At the PBEsol level, Cd2Hg2Se3Te (space group Pm) shows a length of lattice vector a of 7.171 Å, a b-axis lattice constant of 4.389 Å and a c of 7.597 Å.